r2SCAN+rVV10 with HSE06 band edges predicts that Sb(0001) on La-ended La2SiO5(010) has an electron barrier of 2.96 eV.